We ran r2SCAN+rVV10 shifted to the HSE06 gap on Zn3Te2Se (Cc) and found that its calculated onset above band gap is 0.07 eV, its onset of direct absorption at 10 per μm is 3.38 eV, its direct absorption at 589 nm is 0.00 per μm and its efficiency of an ideal solar cell 0.5 μm thick by direct absorption is 15.8 %.